Simulation summary

According to HSEsol, V4CuRe3As4 (I4mm) (remark: doubtful: the cell and its end members may not have kept one structure) has an alloy formation enthalpy from the P4/nmm parent compounds VCuAs and VReAs of -65.58 meV per atom.